Compound	Space group	Functional	Remark	Result
NiCd4	I4/mmm	PET-OMat-S (machine-learned potential)	-	lowest optical phonon at the zone centre (negative if imaginary) 44.67 cm⁻¹
Fe$_2$OF$_3$	Pmn2$_1$	CHGNet 0.3.0 (machine-learned potential)	not the ground state	volume 12.2 Å³ per atom